According to r2SCAN, monoclinic NiGa2P3 (Cm, monoclinic) has a V/N of 18.6 Å3/atom.